Crystal; Space group; Case; Functional; Minimum optical phonon frequency ω_min at the Γ point (imaginary modes negative) [cm⁻¹]
Al2 In1 P3; #71; on the lattice of GaAl2P3; r²SCAN; 90.38